| formula | system | theory | remark | classical capture barrier from the configuration-coordinate curves (electron capture at charge -1) [eV] | Marcus capture barrier (electron capture at charge -1) [eV] |
|---|---|---|---|---|---|
| monoclinic HfO<sub>2</sub> | point defect Li<sub>Hf</sub>, net spin moment: 0 μB for charge -1, 1 μB for charge -2, metastable defect configuration for charge -2 | DFT-HSE06 | one charge is never the lowest (negative U); the carrier changes its orbital on the way; one vibration describes it poorly; from an extrapolated curve; such barriers missed their lab check, and real ones can be far lower | 0.03 | 0.00 |